First-principles data

Cu2ZnFeAl3Te8 (P-421m); r²SCAN+rVV10; largest local moment 3.42 Bohr magnetons; saturation magnetisation μ_0M_s 0.00 T; E(lowest non-FM order) − E(FM) -393 meV per magnetic atom